compound; case; functional; remark; arithmetic mean of the O-Rh ICOHP over added O atoms bonded to 3 Rh [eV]; mean ICOBI per O–Rh bond, added O with 3 Rh neighbors
Rh(111) surface carrying 24.1 adsorbed oxygen atoms per nm², with no termination before adsorption; 0.75 nm² supercell; r²SCAN+rVV10; "a rebuilt layer, which a real surface needn't reach; from a provisional projection; r2SCAN+rVV10's magnetism here may be an artefact"; -3.54; 0.50